Simulation summary

Pt (platinum) (space group Fm-3m), Ni replacing Pt at the peak of the γ-surface path for a 1/6[11-2] displacement on (111) | r²SCAN (remark: this method probably overstates the magnetism) | m_Ni at the fault-plane nearest site: 1.25 Bohr magnetons | magnetic moment of Ni far from the fault: 1.24 Bohr magnetons